Simulation summary

| Formula | Symmetry | Functional | Remark | Result |
|---|---|---|---|---|
| Y5Ir2O12 | C2/m | r2SCAN+rVV10 | - | largest atomic magnetic moment 0.61 Bohr magnetons; Js 0.00 T; energy of the lowest non-ferromagnetic order relative to the ferromagnetic state -3 meV per magnetic atom |
| Sc2Mn4Al3C3 | No. 15 | r2SCAN+rVV10 | the magnetic order is undecided | largest atomic magnetic moment 2.18 Bohr magnetons; Js 0.10 T; unsigned degree of spin polarisation at EF 12 %; energy of the lowest non-ferromagnetic order relative to the ferromagnetic state -44 meV per magnetic atom |
| Fe5Ir | No. 65 | DFT (r2SCAN) | - | largest atomic magnetic moment 2.99 Bohr magnetons; unsigned degree of spin polarisation at EF 40 %; energy of the lowest non-ferromagnetic order relative to the ferromagnetic state 165 meV per magnetic atom |
| Ca2CoTaO6 | No. 11 | r2SCAN+U | - | largest atomic magnetic moment 2.98 Bohr magnetons; Js 0.00 T; energy of the lowest non-ferromagnetic order relative to the ferromagnetic state -143 meV per magnetic atom |
| Ag3MgF6 | No. 14 | hybrid DFT (HSE06) | the magnetic order is undecided | largest atomic magnetic moment 0.63 Bohr magnetons; Js 0.08 T; energy of the lowest non-ferromagnetic order relative to the ferromagnetic state -1 meV per magnetic atom |
| Bi8IrSi7O28 | No. 1 | DFT (r2SCAN) | - | largest atomic magnetic moment 1.12 Bohr magnetons; Js 0.00 T; energy of the lowest non-ferromagnetic order relative to the ferromagnetic state -1 meV per magnetic atom |
| Mg2CrIr5B2 | No. 127 | DFT (r2SCAN) | - | largest atomic magnetic moment 2.46 Bohr magnetons; Js 0.00 T; unsigned degree of spin polarisation at EF 0.00 %; energy of the lowest non-ferromagnetic order relative to the ferromagnetic state -85 meV per magnetic atom |
| BaGd2NiO5 | No. 71 | hybrid DFT (HSE06) | - | largest atomic magnetic moment 6.87 Bohr magnetons; Js 0.00 T; energy of the lowest non-ferromagnetic order relative to the ferromagnetic state -21 meV per magnetic atom |